Computed values

Experimentally, MgGa2O4 (spinel, Fd-3m) has a thermal conductivity of 16.26 W/(m K) (single crystal, 298 K).
Q: What does Slack's formula on r2SCAN's elastic constants give for inverse spinel MgGa₂O₄ in Imma?
A: The lattice thermal conductivity at 300 K by Slack's formula is 13.5 W/(m K).

Task: estimate the Slack's formula on r2SCAN's elastic constants result for rhombohedral ordered Mg₀.₅Hg₀.₅Te in R3m.
Answer: lattice thermal conductivity at 300 K by Slack's formula 1.4 W/(m K)

Task: estimate the Slack's formula on r2SCAN's elastic constants result for orthorhombic Mg1 O4 Os1 in Cmmm.
Answer: lattice thermal conductivity at 300 K by Slack's formula 15.8 W/(m K)